[MACE-MPA-0 (machine-learned potential)] As3Ga2In3P2 (space group Cm, no. 8): Θ_D (elastic) = 266.7 K
[PET-OMAD-S+D3(BJ) (machine-learned potential)] AlGePS (space group P3m1, no. 156): ΔH_f = -0.47 eV per atom
[r2SCAN] K2PdS2 (space group Immm, no. 71): Θ_D (elastic) = 278.7 K
[HSE06] CoNiPt6 (space group P4/mmm, no. 123) (remark: doubtful: it includes the strain energy of another functional's geometry): ΔH_f = -0.30 eV per atom